Calculated properties

DFT (PBE) predicts that the (10-10) surface of NaNbS2 (P63/mmc) (11.8 Å film) has a surface energy per unit area of 1.19 J m⁻². DFT (PBEsol) gives a sheet of HfSnS2Se2 a cell length a of 3.666 angstrom, a b-axis lattice constant of 6.505 angstrom and a vertical height h between the lowest and highest atoms of 3.225 angstrom. PET-MAD-S 1.6 (machine-learned potential) predicts that Ta2VSi6 (C222) has a formation energy per atom of -0.45 eV/atom. DFT (PBEsol) predicts that Ta2Mo (001) (Fmmm) (13.6 Å film) has a density of states within about 0.2 eV of the Fermi energy of 0.982 states/eV per atom. hybrid DFT (HSE06) predicts that Ga5N2PSbAs (Cm) has a calculated band gap Eg of 0.00 eV. DFT (PBEsol) predicts that GaAlSb2 (010) (Cm) (11.0 Å film) has a surface energy per unit area of 0.44 J m⁻². DFT (r2SCAN) predicts that GeHfO4 (10-10) (P63mc) (5.2 Å film) has a conduction band minimum below the vacuum level of 4.30 eV. DFT (r2SCAN) predicts that TiGeO4 (010) (Cmmm) (6.5 Å film) has a mean NN distance of 1.845 angstrom, a height difference between the highest and lowest nuclei in the film of 5.944 angstrom and a minimum atomic pair distance r_min of 1.786 angstrom. DFT (LDA) gives tetragonal yttrium oxyfluoride (100) (7.6 Å film) an ionization potential of 5.63 eV. BLYP gives Hf2CN (P-3m1) a density of states within about 0.4 eV of the Fermi energy of 0.292 states/eV per atom. DFT (PBEsol) predicts that CuS2 (copper disulfide) (Pa-3) has a density of states within about 0.4 eV of the Fermi energy of 0.471 states/eV per atom. optB88-vdW predicts that a sheet of WMoTe4 (Pm) (1 layer) (remark: doubtful: it includes the strain energy of another functional's geometry) has a cleaving energy of 0.30 J m⁻². DFT (PBEsol) gives Ga_Cd (next to 1 S and 3 Se) in HgCd2S2Se (P3m1) (1 in 8) a cell length a of 4.186 angstrom, a unit cell dimension c of 10.24 angstrom, a mean dopant-site bond length (CN = 4) of 2.422 angstrom and a relative variation of the volume per atom of -0.430 %. DFT (PBE) predicts that Ni3Pt5GeSi7 (Pm) has a crystallographic density Dx of 10.21 g cm⁻³, a mean NN distance of 2.381 angstrom, a cell length a of 5.482 angstrom, a b-axis lattice constant of 3.553 angstrom, a unit cell dimension c of 11.86 angstrom and a lattice angle β of the conventional cell of 90.02 deg. DFT (PBE) predicts that CdSnO3 (cadmium metastannate) (C2/m) (remark: doubtful) has a mean high-frequency relative permittivity of 4.859 and a n_avg (long-wavelength limit, mean over directions) of 2.204. DFT (PBE) gives Al2Ni (C2/c) a calculated band gap Eg of 0.00 eV.